Calculated properties

Within rev-vdW-DF2, the reaction Cu(acac)* + H* → Cu* + Hacac* on Cu(111) (Hacac: acetylacetone (enol), acac: acetylacetonate) (remark: the saddle is only one stage's, and another may be higher; DFT didn't follow the whole path) is found to have a Cu-O distance in the transition state (breaking bond) of 2.88 Å, a O-H distance in the transition state (forming bond) of 0.99 Å, a magnitude of the transition state's imaginary frequency (rigid slab) of 64 cm-1, a net Bader charge on the adsorbate in the transition state of 0.04 e and a zero-point correction to the forward barrier of 0.09 eV.